DFT results

Calculations on the recoil ejection of SiF(NH2) from the surface of non-crystalline Si$_3$N$_4$ with NH$_2$ and NH, rearranged, then with added HF at an areal density of 3.4 nm⁻² (kick along the outward normal to the group SiF(NH2) as a whole, which has 2 Si-N bonds to the surface and whose Si lies 2.02 Å below the highest atom, 1.16 nm² cell at 0 K, one trajectory after a recoil of 14.58 eV) with r²SCAN molecular dynamics (remark: a learned potential made the glass) yield a local moment μ(SiF(NH$_2$)) (within atomic spheres, t = 8.08 fs) of 0.00 Bohr magnetons, a local moment μ(SiF(NH$_2$)) (within atomic spheres, t = 16.67 fs) of 0.00 Bohr magnetons, a local moment μ(SiF(NH$_2$)) (within atomic spheres, t = 29.27 fs) of 0.00 Bohr magnetons, a local moment μ(SiF(NH$_2$)) (within atomic spheres, t = 47.19 fs) of 0.24 Bohr magnetons, a local moment μ(SiF(NH$_2$)) (within atomic spheres, t = 81.17 fs) of 0.06 Bohr magnetons and a local moment μ(SiF(NH$_2$)) (within atomic spheres, t = 119.64 fs) of 0.00 Bohr magnetons.